First-principles data

Q: What does PBEsol give for CsDySe2 [R-3m]?
A: The non-f band gap (PBEsol, valence from the Hubbard-I limit) is 1.6 eV.